1. Ni3SiP [Pmc21]: r2SCAN width of hyperbolic range 0.00 eV, mean interband ε2 from 800 to 2500 nm 33
2. Cu3La2MgZn4 [P-4m2]: r2SCAN width of hyperbolic range 0.00 eV, mean interband ε2 from 800 to 2500 nm 40
3. CuIn2Zr6 [P-62m]: r2SCAN width of hyperbolic range 0.00 eV, mean interband ε2 from 800 to 2500 nm 26
4. HfNbS4 [C2/m]: r2SCAN+rVV10 width of hyperbolic range 0.66 eV, mean interband ε2 from 800 to 2500 nm 2.1
5. CaGeRh2Si [P4/nmm]: r2SCAN width of hyperbolic range 0.00 eV, mean interband ε2 from 800 to 2500 nm 46
6. La4Pt3Si [Pmm2]: r2SCAN width of hyperbolic range 0.00 eV, mean interband ε2 from 800 to 2500 nm 29
7. CuInSc [Pmma]: r2SCAN width of hyperbolic range 0.13 eV, mean interband ε2 from 800 to 2500 nm 39
8. Cu12Ga3Ge [P4/mmm]: r2SCAN width of hyperbolic range 0.00 eV, mean interband ε2 from 800 to 2500 nm 23
9. YCo2Cu [R3m]: r2SCAN width of hyperbolic range 0.00 eV, mean interband ε2 from 800 to 2500 nm 33
10. ordered YGa1.5Al1.5 [R-3m]: r2SCAN width of hyperbolic range 0.00 eV, mean interband ε2 from 800 to 2500 nm 58
11. Ca4Ag2Au5 [P2/m]: r2SCAN width of hyperbolic range 0.00 eV, mean interband ε2 from 800 to 2500 nm 24
12. La3Ni2Rh7 [R-3m]: r2SCAN width of hyperbolic range 0.00 eV, mean interband ε2 from 800 to 2500 nm 58
13. Ca3YSc3Te8 [R-3m]: r2SCAN+rVV10 width of hyperbolic range 0.08 eV, mean interband ε2 from 800 to 2500 nm 0.85
14. Mg5Pd6Zr [Immm]: r2SCAN width of hyperbolic range 0.00 eV, mean interband ε2 from 800 to 2500 nm 45
15. AgZn2MnS4 [I-42m]: r2SCAN width of hyperbolic range 0.00 eV, mean interband ε2 from 800 to 2500 nm 5.7
16. La2Ni4PtSb3 [P-4m2]: r2SCAN width of hyperbolic range 0.00 eV, mean interband ε2 from 800 to 2500 nm 28
17. AlNd2Ni2 [Immm]: r2SCAN width of hyperbolic range 0.00 eV, mean interband ε2 from 800 to 2500 nm 42
18. Ti3CrRh2 [Cmmm]: r2SCAN width of hyperbolic range 0.00 eV, mean interband ε2 from 800 to 2500 nm 43
19. CoRuScSi2 [I-4m2]: r2SCAN width of hyperbolic range 0.00 eV, mean interband ε2 from 800 to 2500 nm 22
20. Au2CaSb [Pmmm]: r2SCAN width of hyperbolic range 0.72 eV, mean interband ε2 from 800 to 2500 nm 16
21. In9Y3Zn2 [Immm]: r2SCAN width of hyperbolic range 0.00 eV, mean interband ε2 from 800 to 2500 nm 61
22. BaAuGa [P-6m2]: r2SCAN width of hyperbolic range 0.00 eV, mean interband ε2 from 800 to 2500 nm 31
23. Ca2Ge4Pd3Si [P-4m2]: r2SCAN width of hyperbolic range 0.00 eV, mean interband ε2 from 800 to 2500 nm 35
24. Ca4Pd5Y [P4/mmm]: r2SCAN width of hyperbolic range 0.00 eV, mean interband ε2 from 800 to 2500 nm 37
25. Al2CrNi9 [P4/mmm]: r2SCAN width of hyperbolic range 0.00 eV, mean interband ε2 from 800 to 2500 nm 59
26. SrRhAgGe [P4/nmm]: r2SCAN width of hyperbolic range 0.00 eV, mean interband ε2 from 800 to 2500 nm 20
27. Nb6PdRu [I4/mmm]: r2SCAN width of hyperbolic range 0.00 eV, mean interband ε2 from 800 to 2500 nm 74
28. CrRhPd2 [P4/mmm]: r2SCAN width of hyperbolic range 0.00 eV, mean interband ε2 from 800 to 2500 nm 58